Calculations on a Hf atom (bonded to 6 O at 2.02 to 2.25 Å; 0.6 Å into the amorphous HfO2 from the interface) in a stack of HfO2 on In2O3 (both amorphous) with HSE (remark: one small model of the interface) yield a Hf IAO charge (ground state) of 1.65 e.
Calculations on a Hf atom (bonded to 6 O at 1.95 to 2.54 Å; 5.3 Å into the amorphous HfO2 from the interface) in a stack of HfO2 on Si(001) with HSE (remark: one small model of the interface) yield a Hf IAO charge (ground state) of 1.61 e.
Calculations on a Hf atom (bonded to 5 O at 2.02 to 2.17 Å and 1 H at 2.24 Å; bonded to the added H; 0.3 Å into the amorphous HfO2 from the interface) at an O vacancy with added 2 H (charge +2; 0.1 Å into the amorphous InGaZn4O7 from the interface) in a stack of HfO2 on InGaZn4O7 (both amorphous) with HSE (remark: one small model of the interface; includes a wider rearrangement of the stack) yield a Hf IAO charge (ground state) of 1.48 e.
Calculations on a Hf atom (bonded to 5 O at 2.04 to 2.17 Å and 1 Si at 2.79 Å; 2.1 Å from the defect's centre; 1.2 Å into the monoclinic HfO2 from the interface) at an O vacancy (charge 0; 0.5 Å into the monoclinic HfO2 from the interface) in a stack of interface model of monoclinic HfO2(001) on a-SiO2 with HSE (remark: one small model of the interface) yield a Hf IAO charge (ground state) of 1.40 e.
With HSE, we obtain for a Hf atom (bonded to 7 O at 2.04 to 2.23 Å; 6.2 Å from the defect's centre; 4.0 Å into the orthorhombic Hf0.5Zr0.5O2 from the interface) at interstitial H (charge +1; 2.2 Å into the orthorhombic Hf0.5Zr0.5O2 from the interface) in a stack of o-phase Hf0.5Zr0.5O2(100) on an amorphous SiO2 layer (remark: one small model of the interface; the alloy is an ordered stand-in) a Hf IAO charge (ground state) of 1.51 e.
Calculations on a Hf atom (bonded to 6 O at 1.99 to 2.17 Å; 5.8 Å into the amorphous HfO2 from the interface) in a stack of HfO2 on In-terminated InP(001) with HSE (remark: one small model of the interface) yield a Hf IAO charge (ground state) of 1.50 e.
Calculations on a Hf atom (bonded to 7 O at 2.07 to 2.29 Å; 1.0 Å into the orthorhombic Hf0.5Zr0.5O2 from the interface) in a stack of o-phase Hf0.5Zr0.5O2(100) on an amorphous Al2O3 layer with HSE (remark: one small model of the interface; the alloy is an ordered stand-in) yield a Hf IAO charge (ground state) of 1.60 e.
With HSE, we obtain for a Hf atom (bonded to 1 H at 1.98 Å and 6 O at 2.03 to 2.30 Å; bonded to the added H; 5.7 Å into the amorphous HfO2 from the interface) at interstitial H (charge -1; 4.2 Å into the amorphous HfO2 from the interface) in a stack of amorphous HfO2 on amorphous Al2O3 (remark: one small model of the interface; includes a wider rearrangement of the stack) a Hf IAO charge (ground state) of 1.42 e.
With HSE, we obtain for a Hf atom (bonded to 7 O at 1.98 to 2.32 Å; 7.1 Å into the amorphous HfSiO4 from the interface) in a stack of HfSiO4 on Si(001) (remark: one small model of the interface) a Hf IAO charge (ground state) of 1.66 e.
Calculations on a Hf atom (bonded to 8 O at 2.09 to 2.74 Å; 3.0 Å into the amorphous HfO2 from the interface at the N face (000-1) of GaN) in a stack of HfO2 on (0001)-oriented GaN with HSE (remark: one small model of the interface) yield a Hf IAO charge (ground state) of 1.64 e.
With HSE, we obtain for a Hf atom (bonded to 7 O at 2.03 to 2.22 Å; 2.1 Å from the defect's centre; 6.1 Å into the amorphous HfO2 from the interface) at an O vacancy (charge +2; 4.4 Å into the amorphous HfO2 from the interface) in a stack of HfO2 on In3GaZn2O8 (both amorphous) (remark: one small model of the interface; includes a wider rearrangement of the stack; atoms move off their sites; the defect has rebonded away from its first site) a Hf IAO charge (ground state) of 1.54 e.
Calculations on a Hf atom (bonded to 5 O at 2.00 to 2.08 Å and 1 Se at 3.15 Å; 1.6 Å into the amorphous HfO2 from the interface) in a stack of 1L WSe2 covered by amorphous HfO2 with HSE06 on HSE06+D3(BJ) geometries (remark: one small model of the interface) yield a Hf IAO charge (ground state) of 1.49 e.